We ran DFT (r2SCAN) on V_O defect in the interface region of a-SiO2 on a-InGaZnO4 (z = 0.3 Å into amorphous SiO2, with z = 0 at interface 1) (remark: one site in one model; one charge is only metastable; a nearby site is lower; a lower state of another sort isn't counted; the same calculation in HSE06 missed its lab check) and found that its transition level above valence band of amorphous InGaZnO4 (+2/+1) is 1.89 eV and its transition level above valence band of amorphous InGaZnO4 (+2/0) is 1.68 eV.